crystal; symmetry; theory; net spin moment [Bohr magnetons per atom]
Pt2Ni5; C2/m; DFT-r2SCAN; 0.7